the (100) 180° domain wall in orthorhombic Pca21 ZrO2 (tetragonal pattern retained, polar layers in registry, ε_a = 0% and ε_b = -3% normal to the polar axis) was studied in r2SCAN meta-GGA (remark: not checked against measurements), where its domain wall formation energy per unit area equals 277.7 mJ/m², its wall-migration barrier for the entire wall advancing one step, each O staying in its own cation tetrahedron equals 69.6 mJ/m² and its change in polarization across the wall, with oxygen staying in its cation tetrahedron equals 116.6 μC cm⁻².
Within r²SCAN+rVV10, the (010) 180° domain wall in orthorhombic Pca21 Hf0.5Zr0.5O2 (with the tetragonal pattern kept and the polar layers in register, cations ordered in planes that alternate along c, at +1% biaxial strain across the polar axis) (remark: not checked against measurements) is found to have a domain wall formation energy per unit area of 322.6 mJ/m², a wall-migration barrier for the entire wall advancing one step, each O staying in its own cation tetrahedron of 56.3 mJ/m², a zero-barrier field for whole-wall motion (T = 0 K, oxygen remaining in its tetrahedral cation cage) of 3.4 MV/cm, a change in polarization across the wall, with oxygen staying in its cation tetrahedron of 100.6 μC cm⁻² and a wall-normal expansion of 9 pm.
Within DFT (PBEsol), the (010) 180° domain wall in orthorhombic Pca21 HfO2 (Pbca-type wall configuration (polar layers in register, tetragonal pattern reversed) at a biaxial strain of -3% across the polar axis) (remark: not checked against measurements; a lower form on the path isn't counted) is found to have a domain wall formation energy per unit area of -88.8 mJ/m² and a barrier for the whole domain wall to move one step, with oxygen crossing the cation plane of 192.3 mJ/m².